Relaxed structures from a DFT study of interstitial Cu at the As core of the perfect 60° dislocation in AlAs (F-43m)

They can include metastable forms and reference structures, such as a clean host or a free molecule. Learned potentials proposed many of the starting structures, and made any amorphous part.

The defect in the dipole's cell (Al288As288Cu, charge +2, net moment 1 μB), relaxed in r2SCAN:
577
Lattice="18.933 -19.7561 -0.9002 22.6942 19.7561 0.4501 0 0 16.0645" pbc="T T T"
As 24.823 -0.433 -0.266
As 23.024 -3.704 -0.015
Al 18.339 -2.871 -0.027
Al 25.335 -2.865 -0.01
As 20.885 -6.989 0.147
Al 23.195 -6.168 0.121
As 16.091 -3.741 0.066
As 20.664 -16.872 0.21
Al 23.03 -16.029 0.207
As 23.202 -13.564 0.231
Al 25.558 -12.765 0.245
As 25.621 -10.275 0.217
Al 20.941 -9.453 0.213
As 27.974 -6.917 0.182
Al 16.271 -6.193 0.216
Al 30.311 -5.99 0.241
As 30.358 -3.425 0.151
Al 16.137 -16.059 0.269
As 16.293 -13.604 0.326
Al 18.593 -12.748 0.263
As 18.636 -10.288 0.263
Al 27.962 -9.435 0.254
Al 14.072 -9.504 0.38
As 14.015 -7.072 0.381
Al 11.627 -3.05 0.422
Al 32.9 -2.762 0.449
As 11.782 -10.307 0.512
As 11.143 -0.629 0.493
Al 9.456 -6.387 0.625
As 40.477 -0.439 0.61
Al 35.97 0.432 0.647
As 7.137 -7.063 0.731
As 33.579 -0.366 0.708
As 9.443 -3.991 0.755
As 36.524 2.852 0.785
Al 5.158 -2.845 0.889
Al 34.489 7.034 0.902
Al 1.211 0.451 1.049
Al 32.19 3.943 0.952
As 32.171 6.343 1.006
As 5.763 -0.426 1.087
Al 8.19 0.382 1.141
As 8.859 2.779 1.145
As 29.927 3.114 1.067
Al 29.843 10.276 1.108
As 11.333 6.028 1.246
Al 27.583 7.078 1.177
As 13.675 9.464 1.247
As 27.542 9.502 1.202
Al 11.361 3.497 1.281
As 25.329 6.187 1.299
Al 13.669 6.95 1.307
As 20.683 9.45 1.331
Al 16.024 10.283 1.312
Al 22.99 10.29 1.3
As 23.045 12.75 1.331
As 16.089 12.767 1.314
Al 25.349 13.606 1.288
As 16.254 2.853 1.44
Al 25.463 3.742 1.359
As 18.414 6.159 1.373
Al 20.727 6.989 1.361
Al 18.449 13.57 1.352
As 18.654 16.034 1.412
As 25.534 16.063 1.371
Al 21.027 16.884 1.415
As 23.22 2.86 1.461
Al 18.571 3.696 1.462
As 14.411 -0.518 1.588
Al 16.675 0.408 1.639
As 21.361 -0.436 1.718
As 28.266 -0.368 1.729
Al 23.627 0.424 1.703
As 19.52 -3.711 2.002
As 26.623 -3.653 2.039
Al 21.804 -2.875 1.964
Al 30.256 0.917 2.002
As 24.404 -6.974 2.144
Al 19.71 -6.169 2.147
Al 14.928 -2.927 2.062
Al 28.968 -2.763 2.091
Al 19.547 -16.033 2.226
Al 22.05 -12.736 2.239
As 22.108 -10.27 2.223
Al 24.436 -9.451 2.215
As 17.426 -7.009 2.223
Al 26.731 -6.133 2.167
As 17.221 -16.907 2.264
As 19.725 -13.573 2.264
Al 15.195 -12.754 2.346
As 29.124 -10.317 2.28
Al 17.494 -9.464 2.275
As 31.482 -6.885 2.276
As 15.212 -10.315 2.371
Al 12.868 -6.306 2.408
Al 33.865 -6.135 2.416
As 12.755 -3.883 2.394
Al 10.629 -9.549 2.541
As 34.033 -3.655 2.465
Al 36.469 -2.867 2.524
As 10.601 -7.141 2.606
As 37.027 -0.443 2.644
Al 39.4 0.42 2.627
Al 6.044 -6.228 2.762
Al 8.431 -3.115 2.809
Al 32.657 0.693 2.754
Al 35.52 3.779 2.811
As 6.125 -3.788 2.873
As 33.228 3.061 2.933
As 35.593 6.206 2.89
Al 31.032 7.1 3.035
As 2.288 -0.409 3.051
Al 4.654 0.454 3.073
As 5.237 2.878 3.113
Al 7.661 3.65 3.146
Al 28.778 3.903 3.103
As 30.995 9.509 3.095
As 9.02 -0.743 3.159
As 7.784 6.133 3.161
As 28.74 6.311 3.167
Al 10.156 6.919 3.232
Al 12.51 10.342 3.236
Al 26.41 10.31 3.225
As 12.665 2.749 3.322
As 14.887 6.14 3.335
Al 24.177 7.009 3.312
As 17.195 9.451 3.327
As 24.126 9.46 3.3
Al 19.526 10.274 3.34
As 26.437 12.75 3.28
Al 21.919 13.58 3.348
As 26.61 2.905 3.369
Al 15.004 3.661 3.413
As 21.893 6.162 3.371
Al 17.223 6.977 3.369
As 19.591 12.74 3.357
As 22.125 16.039 3.414
Al 24.457 16.916 3.389
Al 13.163 0.311 3.519
As 19.772 2.863 3.491
Al 22.055 3.707 3.457
As 17.887 -0.437 3.685
As 24.825 -0.433 3.749
Al 20.165 0.419 3.689
Al 27.051 0.493 3.692
As 23.026 -3.705 4
Al 18.342 -2.871 3.99
Al 25.336 -2.865 4.005
Al 23.195 -6.169 4.137
As 16.096 -3.743 4.089
As 20.662 -16.872 4.227
Al 23.028 -16.028 4.222
As 23.201 -13.562 4.248
As 25.62 -10.273 4.233
Al 20.942 -9.453 4.228
As 20.886 -6.99 4.162
As 27.973 -6.917 4.197
Al 16.274 -6.196 4.233
As 30.358 -3.425 4.167
Al 16.137 -16.06 4.284
As 16.293 -13.605 4.34
Al 25.556 -12.761 4.261
Al 18.593 -12.749 4.279
As 18.637 -10.289 4.278
Al 27.962 -9.434 4.27
Al 30.311 -5.99 4.257
Al 14.077 -9.521 4.394
As 14.025 -7.093 4.39
Al 11.635 -3.084 4.421
As 11.152 -0.698 4.389
As 11.782 -10.313 4.528
Al 32.899 -2.762 4.465
Al 9.454 -6.404 4.641
As 40.476 -0.438 4.627
As 7.134 -7.072 4.747
As 33.578 -0.365 4.723
Al 35.969 0.432 4.662
As 9.447 -4.013 4.769
As 36.524 2.851 4.8
Al 5.139 -2.85 4.895
Al 34.489 7.03 4.918
Al 32.19 3.94 4.968
As 32.171 6.34 5.022
As 5.703 -0.424 5.092
Al 8.097 0.38 5.089
Al 1.21 0.451 5.066
As 29.927 3.111 5.083
Al 29.841 10.269 5.124
As 8.842 2.767 5.158
Al 27.582 7.075 5.193
As 27.539 9.498 5.217
Al 11.346 3.49 5.282
As 11.329 6.024 5.26
As 25.328 6.186 5.315
Al 13.666 6.948 5.32
As 13.674 9.462 5.262
As 20.682 9.45 5.347
Al 16.023 10.282 5.328
Al 22.989 10.289 5.316
As 23.041 12.748 5.346
As 16.088 12.767 5.329
Al 25.344 13.603 5.302
Al 25.462 3.741 5.375
As 18.415 6.16 5.388
Al 20.727 6.989 5.376
Al 18.448 13.57 5.368
As 18.653 16.034 5.428
As 25.52 16.061 5.384
Al 21.027 16.884 5.431
As 16.257 2.854 5.456
As 23.22 2.859 5.477
Al 18.573 3.698 5.478
As 14.433 -0.51 5.597
As 21.365 -0.437 5.732
As 28.266 -0.368 5.745
Al 16.692 0.408 5.655
Al 23.63 0.424 5.718
As 19.525 -3.713 6.017
Al 21.807 -2.876 5.98
Al 30.256 0.916 6.02
As 26.623 -3.653 6.056
Al 14.938 -2.917 6.085
Al 28.968 -2.764 6.108
Al 19.546 -16.032 6.242
As 22.107 -10.269 6.24
Al 24.436 -9.45 6.232
As 17.43 -7.013 6.239
As 24.403 -6.974 6.161
Al 19.712 -6.17 6.163
Al 26.731 -6.133 6.184
As 17.22 -16.905 6.281
As 19.724 -13.573 6.281
Al 22.049 -12.736 6.256
As 29.124 -10.316 6.295
Al 17.496 -9.467 6.291
As 31.482 -6.885 6.292
Al 15.196 -12.76 6.363
As 15.215 -10.322 6.389
Al 12.879 -6.338 6.415
Al 33.865 -6.135 6.432
As 12.778 -3.918 6.385
As 34.033 -3.655 6.481
Al 36.468 -2.867 6.54
Al 10.63 -9.557 6.558
As 10.603 -7.15 6.622
Al 39.397 0.421 6.643
As 37.025 -0.443 6.66
Al 6.035 -6.239 6.774
Al 8.403 -3.15 6.799
Al 32.658 0.692 6.772
Al 35.52 3.777 6.828
As 6.098 -3.798 6.881
As 33.228 3.06 6.949
As 35.594 6.204 6.907
As 8.878 -0.739 7.12
As 2.281 -0.408 7.072
Al 4.642 0.462 7.096
As 5.234 2.882 7.13
Al 28.778 3.901 7.119
Al 31.031 7.096 7.051
As 30.994 9.505 7.111
Al 7.658 3.652 7.156
As 7.782 6.134 7.177
As 28.739 6.309 7.183
Al 10.153 6.92 7.246
Al 26.407 10.306 7.241
As 12.665 2.789 7.342
Al 24.177 7.008 7.328
As 17.196 9.454 7.343
As 24.123 9.458 7.316
Al 12.509 10.342 7.252
As 26.429 12.745 7.295
As 26.609 2.904 7.385
Al 15.02 3.676 7.43
As 14.89 6.15 7.35
As 21.893 6.162 7.387
Al 17.227 6.982 7.385
Al 19.527 10.275 7.356
As 19.591 12.741 7.373
Al 21.919 13.58 7.364
As 22.123 16.039 7.431
Al 24.454 16.915 7.407
Al 13.236 0.393 7.515
As 19.774 2.864 7.506
Al 22.057 3.708 7.473
As 17.904 -0.438 7.697
Al 20.175 0.421 7.705
Al 27.05 0.492 7.708
As 24.824 -0.434 7.766
As 11.16 -0.834 7.891
As 23.026 -3.705 8.018
Al 18.351 -2.872 8.005
Al 25.336 -2.866 8.022
As 16.107 -3.747 8.101
As 20.661 -16.871 8.244
Al 23.026 -16.026 8.24
Al 20.941 -9.454 8.246
As 20.886 -6.99 8.18
As 27.973 -6.917 8.214
Al 16.278 -6.201 8.248
Al 23.195 -6.169 8.155
As 30.358 -3.425 8.183
Al 16.136 -16.059 8.303
As 23.2 -13.561 8.265
Al 25.556 -12.762 8.279
Al 18.592 -12.749 8.297
As 18.636 -10.289 8.296
As 25.62 -10.274 8.25
Al 27.962 -9.435 8.286
Al 30.311 -5.99 8.274
As 16.292 -13.603 8.361
Al 14.08 -9.528 8.412
As 14.03 -7.102 8.407
Al 11.614 -3.185 8.403
As 11.784 -10.316 8.545
Al 32.9 -2.762 8.482
As 40.47 -0.438 8.644
Al 9.447 -6.418 8.653
As 33.579 -0.366 8.741
Al 35.971 0.432 8.68
As 7.127 -7.078 8.76
As 9.409 -4.023 8.777
As 36.524 2.851 8.818
Al 5.141 -2.852 8.914
Al 34.489 7.027 8.935
Al 32.189 3.939 8.985
As 32.17 6.339 9.039
As 5.713 -0.423 9.106
Al 8.106 0.396 9.119
Al 1.202 0.453 9.083
As 29.926 3.111 9.099
Al 29.838 10.263 9.139
As 8.849 2.777 9.169
Al 27.581 7.073 9.209
As 27.536 9.496 9.233
Al 11.355 3.511 9.314
As 11.329 6.035 9.278
As 25.327 6.184 9.331
Al 13.67 6.953 9.339
As 13.674 9.465 9.279
Al 16.024 10.284 9.344
Al 22.989 10.29 9.332
As 16.088 12.768 9.346
Al 25.344 13.603 9.319
Al 25.462 3.74 9.391
As 18.417 6.161 9.404
Al 20.728 6.99 9.392
As 20.682 9.451 9.363
As 23.041 12.749 9.363
Al 18.448 13.57 9.385
As 18.652 16.035 9.445
As 25.521 16.062 9.401
Al 21.025 16.884 9.449
As 16.261 2.856 9.472
As 23.22 2.859 9.493
Al 18.577 3.699 9.493
As 14.433 -0.506 9.58
Al 16.694 0.408 9.654
Al 23.63 0.424 9.736
As 21.365 -0.437 9.751
As 28.266 -0.368 9.762
As 19.524 -3.712 10.037
Al 21.807 -2.875 9.998
Al 30.256 0.916 10.036
As 26.623 -3.653 10.073
Al 14.937 -2.92 10.08
Al 28.968 -2.764 10.124
Al 24.436 -9.451 10.249
As 24.404 -6.974 10.178
Al 19.711 -6.169 10.181
Al 26.731 -6.133 10.2
As 17.22 -16.906 10.299
Al 19.547 -16.033 10.261
As 19.725 -13.573 10.298
Al 22.049 -12.736 10.274
As 22.108 -10.27 10.257
As 29.124 -10.315 10.313
Al 17.494 -9.465 10.31
As 17.428 -7.011 10.259
As 31.482 -6.885 10.309
Al 15.194 -12.753 10.383
As 15.211 -10.314 10.415
Al 12.881 -6.337 10.425
Al 33.866 -6.134 10.449
As 12.777 -3.917 10.388
As 34.033 -3.654 10.498
Al 10.629 -9.554 10.573
As 10.604 -7.146 10.635
Al 36.469 -2.867 10.558
As 37.027 -0.443 10.678
Al 39.399 0.421 10.663
Al 6.04 -6.234 10.791
Al 8.414 -3.129 10.819
Al 32.657 0.693 10.788
Al 35.52 3.778 10.845
As 6.11 -3.792 10.897
As 35.593 6.206 10.925
As 33.228 3.061 10.966
As 8.952 -0.731 11.111
As 2.28 -0.408 11.084
Al 4.639 0.461 11.109
As 5.236 2.881 11.145
Al 28.778 3.901 11.136
Al 31.031 7.097 11.068
As 30.995 9.507 11.127
Al 7.662 3.648 11.177
As 7.784 6.132 11.194
As 28.739 6.31 11.199
Al 10.154 6.921 11.268
Al 24.177 7.009 11.344
As 24.124 9.459 11.332
Al 12.51 10.343 11.269
Al 26.409 10.308 11.257
As 26.433 12.748 11.311
As 12.677 2.784 11.356
As 26.609 2.904 11.402
Al 15.024 3.68 11.446
As 14.893 6.153 11.367
As 21.893 6.162 11.404
Al 17.229 6.984 11.402
As 17.197 9.456 11.36
Al 19.528 10.276 11.372
As 19.592 12.741 11.39
Al 21.92 13.58 11.381
As 22.124 16.04 11.447
Al 24.455 16.915 11.424
Al 13.27 0.383 11.511
As 19.774 2.864 11.523
Al 22.057 3.708 11.489
As 17.89 -0.435 11.712
Al 20.167 0.42 11.72
Al 27.05 0.493 11.726
As 24.824 -0.433 11.784
As 23.026 -3.704 12.035
Al 18.341 -2.869 12.02
Al 25.336 -2.865 12.039
As 11.22 -0.778 11.994
As 16.092 -3.739 12.115
As 20.886 -6.989 12.197
As 27.973 -6.917 12.231
Al 23.195 -6.168 12.171
As 30.358 -3.425 12.2
As 20.664 -16.872 12.26
Al 16.136 -16.058 12.319
Al 23.029 -16.03 12.258
As 23.202 -13.564 12.282
Al 25.558 -12.765 12.297
Al 18.592 -12.749 12.313
As 18.637 -10.289 12.313
As 25.62 -10.276 12.267
Al 20.941 -9.453 12.263
Al 27.962 -9.435 12.304
Al 16.27 -6.193 12.265
Al 30.311 -5.99 12.29
As 16.293 -13.603 12.377
Al 14.073 -9.504 12.436
As 14.015 -7.071 12.44
Al 11.637 -3.149 12.402
Al 32.899 -2.762 12.498
As 11.782 -10.308 12.563
Al 9.451 -6.403 12.667
As 40.479 -0.438 12.662
Al 35.969 0.432 12.696
As 7.132 -7.07 12.777
As 9.434 -4.007 12.785
As 33.577 -0.365 12.757
As 36.524 2.851 12.834
Al 5.143 -2.853 12.929
Al 32.19 3.942 13.001
Al 34.49 7.034 12.952
As 5.71 -0.429 13.111
Al 8.106 0.378 13.114
Al 1.216 0.45 13.106
As 29.927 3.113 13.116
As 32.171 6.343 13.056
As 8.852 2.764 13.186
Al 27.582 7.075 13.225
As 27.539 9.499 13.25
Al 29.841 10.27 13.156
Al 11.359 3.497 13.331
As 11.331 6.027 13.294
As 25.328 6.186 13.348
As 13.675 9.464 13.295
Al 22.99 10.29 13.349
Al 25.345 13.603 13.335
Al 25.462 3.741 13.408
As 18.417 6.162 13.421
Al 13.67 6.951 13.356
Al 20.729 6.99 13.409
As 20.683 9.451 13.38
Al 16.024 10.284 13.361
As 23.043 12.749 13.379
As 16.089 12.768 13.362
Al 18.449 13.57 13.401
As 25.523 16.061 13.417
As 16.262 2.858 13.489
As 23.219 2.859 13.51
Al 18.577 3.7 13.51
As 18.655 16.035 13.462
Al 21.029 16.884 13.467
As 14.43 -0.499 13.614
Al 16.694 0.412 13.682
As 21.358 -0.436 13.767
As 28.266 -0.367 13.778
Al 23.626 0.424 13.752
Al 21.803 -2.875 14.013
As 19.519 -3.71 14.051
As 26.623 -3.653 14.089
Al 14.93 -2.911 14.102
Al 28.968 -2.763 14.141
Al 30.256 0.918 14.054
As 24.404 -6.974 14.193
Al 19.709 -6.168 14.196
Al 26.731 -6.133 14.216
As 17.221 -16.906 14.314
Al 19.547 -16.032 14.276
As 19.725 -13.573 14.314
Al 22.05 -12.736 14.289
As 22.108 -10.27 14.272
As 29.124 -10.318 14.328
Al 17.494 -9.463 14.324
Al 24.436 -9.451 14.265
As 17.425 -7.009 14.272
As 31.482 -6.886 14.325
Cu 11.062 -0.528 14.259
Al 15.194 -12.752 14.397
As 15.211 -10.312 14.427
As 12.744 -3.845 14.442
Al 12.864 -6.281 14.461
Al 33.865 -6.135 14.465
As 34.033 -3.655 14.513
Al 10.631 -9.541 14.591
Al 36.469 -2.867 14.573
As 10.601 -7.131 14.654
As 37.027 -0.444 14.693
Al 39.399 0.421 14.677
Al 6.04 -6.234 14.809
Al 8.421 -3.152 14.84
Al 32.658 0.693 14.805
As 6.112 -3.794 14.915
Al 35.52 3.779 14.861
As 35.594 6.207 14.94
As 33.228 3.062 14.982
As 2.303 -0.409 15.107
Al 4.676 0.45 15.141
Al 31.033 7.103 15.084
As 30.997 9.513 15.144
As 8.876 -0.742 15.159
As 5.24 2.876 15.163
Al 7.664 3.639 15.193
Al 28.778 3.905 15.152
As 7.786 6.126 15.21
As 28.741 6.314 15.216
Al 10.156 6.918 15.283
As 24.125 9.459 15.349
Al 12.51 10.342 15.285
Al 26.409 10.308 15.274
As 26.433 12.748 15.327
As 12.676 2.769 15.373
As 26.61 2.905 15.418
As 14.892 6.149 15.383
As 21.893 6.162 15.42
Al 17.227 6.982 15.418
Al 24.177 7.009 15.361
As 17.197 9.455 15.376
Al 19.528 10.276 15.389
As 19.593 12.741 15.406
Al 21.922 13.581 15.397
Al 24.463 16.917 15.443
As 19.772 2.864 15.54
Al 15.015 3.673 15.461
Al 22.055 3.707 15.506
As 22.129 16.04 15.464
Al 13.201 0.339 15.561
As 17.885 -0.436 15.738
Al 20.162 0.419 15.74
Al 27.049 0.494 15.741
